Calculated properties

YIrAl (P-62m, No. 189), in the UIrAl lattice | PBEsol+SOC | DOS within ~0.2 eV of EF 0.725 states/eV per atom
TiIrCuAl5 (P3m1, No. 156), (0001) in-plane biaxial strain of +2% | PBEsol+DMFT | max. long-lived d moment (PM state) 0.318 Bohr magnetons | maximum instantaneous local moment of a d shell 1.701 Bohr magnetons | m*/m_band 1.147